First-principles data

formula	system	theory	remark	result
amorphous HfO2 (6.7 OH/nm²)	etch step *Hf + *OH + HF(g) + HF(g) → *Hf-F + HF(g) + H2O(g) (HF turning OH into H2O, with a second HF as the proton's relay), 1.19 nm² supercell	r²SCAN+rVV10	not checked against measurements; no saddle was found; one patch of a glass that a learned potential made; the barrier from the intact adsorbed state is unknown	activation energy from the initial state 0.00 eV
α-cristobalite SiO2(101) with a surface OCH3 density of 4.9 nm⁻²	etch step (*O)3Si(OCH3) + HCl(g) → (*O)2SiCl(OCH3) + *OH (HCl breaking the Si-O back bond), cell area 1.63 nm²	HSE06-D3(BJ)//r²SCAN+rVV10 with a ωB97M-V cluster correction	r2SCAN+rVV10 missed its lab check on barriers	energy barrier from the adsorbed reactants to the transition state 1.58 eV; E(TS) − E(separated reactants) 1.26 eV; activation energy of the reverse reaction 0.11 eV; largest energy rise from any state to a later one on the reaction profile (overall barrier) 1.58 eV
clean Si(111)-(2×2) with adatoms	reaction Sb(CH3)3(g) → Sb(CH3)2* + CH3* (dissociative adsorption; Sb(CH3)2 goes to the Si rest atom and CH3 to the Si adatom) at an adatom and the nearest rest atom (bare Si and bare Si), 1.54 nm² supercell	r²SCAN+rVV10	this method missed its lab check on barriers; a spin crossing wasn't calculated; the path was followed in a higher electronic state; the surface has already gained unpaired spins	activation barrier from the adsorbed state 1.04 eV
β-Si3N4(0001) terminated with 6.0 NH2 and 6.0 NH groups per nm²	reaction N-Zr(NEtMe)3* + N2H4 → N-Zr(NEtMe)2(NHNH2)* + HNEtMe (co-reactant's ligand exchange; following N-H* + Zr(NEtMe)4 → N-Zr(NEtMe)3* + HNEtMe; the grafted Zr is bonded to one NH and one NH2 of the surface), cell area 1.50 nm²	HSE06-D3(BJ)//r²SCAN+rVV10 with a ωB97M-V cluster correction	r2SCAN+rVV10 missed its lab check on barriers	E_a (from the adsorbed state) 1.33 eV; ΔE‡ relative to separated reactants 0.55 eV; reverse activation energy relative to the adsorbed products 0.34 eV